an O vacancy near the interface of Al2O3 on In-terminated InP(001), 5.8 Å into the amorphous Al2O3 from interface 2, the lower cation-terminated (001) face of InP against Al2O3, at a site bonded to 3 Al by DFT-r2SCAN (remark: one site in one model; shallow levels aren't counted; a nearby site is lower; a lower state of another sort isn't counted; a lower structure may be missing) → thermodynamically stable charge state for EF at the InP valence band maximum 2 e, q (EF at InP CBM) 0.00 e